* ZrIrCuIn [F-43m]: AM05 N(E) within ~0.2 eV of EF 0.709 states/eV per atom, ⟨vF⟩ 3.698 10⁵ m/s
* TaMo₃CN [Cm, monoclinic]: optB88-vdW N(E) within ~0.2 eV of EF 0.570 states/eV per atom
* MgScAu₂Si₂ [P-6m2, hexagonal]: SCAN N(E) within ~0.2 eV of EF 0.314 states/eV per atom
* Al₄NAs₃ [Pmm2, orthorhombic]: DFT (LDA) N(E) within ~0.2 eV of EF 0.040 states/eV per atom
* ordered Ba₀.₅Ca₀.₅PtN [P-4m2, tetragonal]: DFT-r2SCAN N(E) within ~0.2 eV of EF 0.288 states/eV per atom, Drude ħω_p (rms average over x, y and z) 4.582 eV, basal-plane Drude plasma energy ħω_p 5.574 eV, (ρλ)_avg over directions 17.08 10⁻¹⁶ Ω m², (ρλ)_ab 11.55 10⁻¹⁶ Ω m²
* SrAlSi [P4/nmm], on the lattice of CaAlSi: DFT-r2SCAN N(E) within ~0.2 eV of EF 0.654 states/eV per atom, Drude ħω_p (rms average over x, y and z) 4.128 eV, basal-plane Drude plasma energy ħω_p 4.564 eV, bare c-axis plasma frequency ωp,c 3.074 eV, (ρλ)_avg over directions 13.87 10⁻¹⁶ Ω m², (ρλ)_ab 11.69 10⁻¹⁶ Ω m²
* CaZnSn [P6₃mc, hexagonal], external pressure of 0.5 GPa: DFT (LDA) N(E) within ~0.2 eV of EF 0.114 states/eV per atom
* ZrPt₂S₂Te₄ [P3m1, trigonal], external pressure of 1 GPa: rVV10 N(E) within ~0.2 eV of EF 0.467 states/eV per atom